Calculated properties

Task: estimate the HSE result for zirconium-site copper in monoclinic zirconium(IV) oxide (charge +1, spin 1, about C1 symmetry, nucleus: Zr with 7 O at 2.07 to 2.19 Å, 4.46 Å from the atom with the most spin) (remark: hardly checked against measurements for such a metal; a lower, rearranged state exists; the isotropic part is numerically unsure by about 3 MHz; the isotropic part lacks core polarization).
Answer: ⁹¹Zr Fermi contact term A$_{iso}$ 7.21 MHz

Q: What does r²SCAN on HSE06 geometries give for the oxygen vacancy complexed with the oxygen vacancy in ordered Hf$_{0.5}$Zr$_{0.5}$O$_{2}$ (No. 7) (polar orthorhombic phase, Hf and Zr in alternate (001) planes, charge +1, spin 1/2, on the O site with 1 Hf and 2 Zr at a mean 2.11 Å and the O site with 2 Hf and 2 Zr at a mean 2.19 Å, about C1 symmetry, nucleus: Zr with 5 O at 2.03 to 2.29 Å, 3.93 Å from the atom with the most spin) (remark: the isotropic part is numerically unsure by about 3 MHz; the isotropic part lacks core polarization; in a test radical the isotropic part was over 25% off the all-electron value)?
A: The ⁹¹Zr Fermi contact term A$_{iso}$ is -21.4 MHz.